According to PET-OMAD-S (machine-learned potential), the (112̄0) facet of ordered Si₀.₅Ge₀.₅ [P3̄m1] (H-passivated thin film, t = 7.9 Å) has a surface energy relative to the bulk and H2 molecules of 0.216 J/m².
According to GGA-PBEsol, the (112̄0) facet of ordered Sn₀.₅Ge₀.₂₅Si₀.₂₅ [R3m] (H-passivated thin film, t = 6.4 Å) has a surface energy relative to the bulk and H2 molecules of 0.361 J/m².
At the GGA-PBE level, the (110) facet of α-tin [Fd3̄m] (H-passivated thin film, t = 11.7 Å) shows a surface energy relative to the bulk and H2 molecules of 0.454 J/m².
At the GGA-PBEsol level, the (100) facet of Si₃GeSn₂ [I4̄m2] (H-passivated thin film, t = 6.2 Å) shows a surface energy relative to the bulk and H2 molecules of 0.265 J/m².